First-principles data

| compound | system | method | remark | mean adsorption energy per adsorbate (negative if bound) (10.8 per nm²) [eV] |
|---|---|---|---|---|
| ruthenium (0001) surface with adsorbed AlCl | 1.02 nm² surface supercell | RPBE//rev-vdW-DF2 | not checked against measurements; at best metastable in rev-vdW-DF2; lies above a mixture of thinner and denser layers in rev-vdW-DF2 | -2.22 |